Simulation summary

r²SCAN + one-dimensional multiphonon theory with HSE06 coupling predicts that the B_{C}–V_{Si} center in 4H-silicon carbide [P6₃mc] (on a hexagonal C lattice site and a quasi-cubic Si lattice site, total spin moment 1 μB in the -2 charge state and 0 μB in the -3 charge state) (remark: the same atoms are lower as another defect; such values missed their lab check badly, and real capture can be far faster) has a direct multiphonon electron capture cross-section at 300 K, charge state -2 of 5.5e-20 cm².